When interstitial Ta (Ta_{i}) in β-Si3N4 (charge +1, spin 1, about S6 symmetry, nucleus: N with 3 Si at 1.73 to 1.74 Å, 3.29 Å from the atom with the most spin, mean of 6 alike) is calculated with r²SCAN on HSE06 geometries (remark: in a test radical the isotropic part was over 25% off the all-electron value), the isotropic ¹⁴N hfcc is 2.17 MHz and the ¹⁴N anisotropic hyperfine constant b (A∥ = a + 2b) is 0.54 MHz.